DFT results

ωB97X-D3(BJ) run on gaseous Co(MeCp)⁺, quartet, cation of: (methylcyclopentadienyl)cobalt finished: zero-point vibrational energy (ZPVE) = 3.051 eV
DFT-r2SCAN run on Σ11 (113)[1-10] symmetric tilt grain boundary in diamond-cubic Si finished: distance from the center of the largest interstitial hole to the nearest nucleus = 3.09 angstrom
r²SCAN+rVV10 run on porous low-k organosilicate glass (SiCOH) with two methyl groups per three Si atoms (simulated as Si27C18O45H54), one He atom (remark: not checked against measurements; the glass is a bond-switching model; in some cells the top is approximate, as no saddle converged) finished: median percolation barrier for permeation through 5 glass cells, each measured from the free gas = -0.01 eV, median ZPE-corrected permeation barrier over 5 cells, from the free gas to the highest point of the easiest path through the amorphous network = 0.00 eV, diffusion energy barrier ΔE_diff (top of the easiest pathway through the glass, with the lowest-energy site as zero), median value for 5 cells = 0.02 eV, migration energy Em including zero-point energy (highest point of the easiest path across the glass, relative to the most stable site, 5-cell median) = 0.01 eV
DFT (LDA) run on TiO2 crystallized in the anatase phase, C2/m phase under +1% (101) epitaxial strain, crystallographic axes of ideal anatase (remark: not checked against measurements) finished: unit-cell dimension a = 3.719 angstrom, unit cell parameter b = 3.780 angstrom, c-axis lattice constant = 9.527 angstrom, V/f.u. = 33.48 Å3, maximum deviation of the cell angles from 90° = 0.8 degrees
PBEsol ΔSCF on r²SCAN+rVV10 geometries run on bare α-Al2O3 (0001) substrate, surface Al atom (bonded to 3 O, and to C of the adsorbate; 0.2 Å above the adsorbate-free surface's top heavy atom) beside intact adsorbed GaEt3, coverage = 0.73/nm2 (remark: its lab check passed, but had no case like this; its calibration, in a metal, may not carry over; at best metastable, as a reacted form is lower) finished: Al 2p3/2 core-electron binding energy (CEBE) from the adsorbate-free substrate's vacuum level on a scale anchored to one measured line = 78.85 eV
DFT-HSE06 run on alpha-quartz SiO2 (P3221), P on Si's site next to a vacancy of Si, charge 0, spin 1/2, about C1 symmetry, nucleus: Si with 4 O at 1.60 to 1.61 Å, 4.16 Å from the atom with the most spin (remark: the isotropic part lacks core polarization) finished: ²⁹Si Fermi contact term = -0.66 MHz, A_dip(²⁹Si) (A∥ = A_iso + 2A_dip) = -0.25 MHz
RPBE run on hexagonal PtPb (P63/mmc) finished: unit cell dimension a = 4.435 angstrom, c-axis lattice parameter = 5.595 angstrom [expt.: a = 4.26, c = 5.47 Å (B8_1)]
r²SCAN+rVV10 run on adsorbate-free Ru (0001) facet, C atom (bonded to 3 H and C) of intact adsorbed acetylacetone (enol), coverage = 0.99/nm2 finished: d_min(C–H) = 1.09 angstrom, longest C-H bond distance = 1.11 angstrom, internuclear distance of the carbon-carbon bond = 1.50 angstrom, perpendicular height above the outermost heavy atom of the adsorbate-free substrate = 2.7 angstrom
DFT-r2SCAN run on low-density amorphous structure of InGaZnO4 at 5.53 grams per cubic centimetre, O atom (bonded to 3 In; to 3 In and 1 Zn without the defect; 2.61 Å from the defect) at an O vacancy (charge +2; the missing O was bonded to 2 In and 1 Ga; nearest metals In at 2.5 Å, Ga at 3.0 Å, In at 3.0 Å, Zn at 3.1 Å and In at 3.3 Å) (remark: not checked against measurements; a learned potential made the glass; without the cell's charged background, about 0.2 eV higher per unit of positive charge; with the core hole its sign may differ) finished: initial-state oxygen 1s core-electron binding energy minus its mean value in the film without defects = -0.21 eV, initial-state chemical shift of the O 1s XPS binding energy from the same atom's defect-free value = -0.15 eV
HSE06 on r²SCAN geometries run on amorphous indium gallium zinc oxide with an atomic ratio of In:Ga:Zn = 1:1:4, Zn atom (bonded to 4 O; 3.83 Å from the defect) at an O vacancy holding two H (charge 0; as two H on metals; the missing O was bonded to 4 Zn; nearest metals Zn at 1.9 Å, Zn at 2.0 Å, Zn at 2.1 Å, Zn at 2.1 Å and Zn at 3.7 Å) (remark: such values missed their lab check; a learned potential made the glass; includes a lasting rearrangement of the glass) finished: ⁶⁷Zn NMR quadrupolar coupling parameter C_Q = 21.8 MHz
PBEsol + Boltzmann transport run on hcp Zn (P63/mmc) finished: electron mean free path in the a direction at 295 K, as the ρλ product over the electron-phonon resistivity = 19.8 nm, EMFP at 295 K, ∥ c (ρλ product / phonon-limited resistivity) = 12.7 nm, current-weighted electron MFP along a at 295 K = 20.2 nm, current-weighted electron MFP along c at 295 K = 14.7 nm
r²SCAN+rVV10 run on tetragonal polymorph of ZrO2 (P42/nmc) with 3.12% of its cation sites taken by Al and 3.12% by Ta, fully relaxed, single Zr30AlTaO64 SQS finished: volume per cation = 33.46 Å3
DFT-HSE06 run on AlSb, Zn interstitial defect, atoms exchanged with reservoirs of the pure elements (remark: a lower state may be missing; not checked against measurements) finished: formation energy ΔEf with the Fermi level at the center of the bandgap = 1.69 eV, ground-state defect charge for EF − EV = Eg/2 = 0.00 e, E_f(q = +2, EF = E_VBM) = 0.90 eV, E_f(q = +1, EF = E_VBM) = 1.07 eV, E_f(q = 0, EF = E_VBM) = 1.69 eV
LAK on r²SCAN geometries run on amorphous In2O3, In atom (neighbours O at 2.11, 2.12, 2.17, 2.20, 2.25 and 2.54 Å; nearest metal In at 3.21 Å; 2.58 Å from the defect) at interstitial H (charge +1; as a hydroxyl; nearest metals In at 2.6 Å, In at 2.6 Å, In at 2.6 Å, In at 3.1 Å and In at 3.5 Å) (remark: such values missed their lab check, which had only other elements; a learned potential made the glass) finished: C_Q (e²qQ/h) of ¹¹⁵In = 215 MHz, EFG asymmetry parameter η = 0.69
DFT-r2SCAN run on (312) twin boundary in NiSi with the MnP structure (remark: not checked against measurements) finished: bulk W_sep on the GB planes = 4.03 J/m^2
DFT-r2SCAN run on a-In-Zn-O (cation ratio In:Zn = 1:2), O atom (bonded to 3 In and 1 Zn; 2.93 Å from the defect) at an O vacancy (charge 0; the missing O was bonded to 2 In and 3 Zn; nearest metals Zn at 2.0 Å, In at 2.0 Å, Zn at 2.1 Å, In at 2.2 Å and Zn at 2.5 Å) (remark: such values missed their lab check; a learned potential made the glass; it may ionize in a larger cell) finished: ¹⁷O quadrupole coupling C_Q (eQV_zz/h) = -2.23 MHz, EFG asymmetry parameter η = 0.80